We ran r2SCAN on HSE06 geometries on the point defect Au(C) in cubic diamond (C) (charge +2, spin 1/2, about C3v symmetry, nucleus: C with 4 C at 1.53 to 1.57 Å, 2.56 Å from the atom with the most spin, mean of 6 alike) and found that its Voronoi spin population of the atom is 0.009 electrons.

When C on O's site next to Sn on Hf's site in monoclinic HfO2 in P21/c (charge -1, spin 1/2, on the O site with 4 Hf at a mean 2.20 Å, about C1 symmetry, nucleus: Hf with 6 O at 2.06 to 2.27 Å and 1 C at 2.28 Å, 2.28 Å from the atom with the most spin) is calculated with HSE06 (remark: this charge is never the stable one), the Voronoi spin population of the atom is -0.001 electrons and the atomic d spin population ρd (PAW sphere) is -0.003 electrons.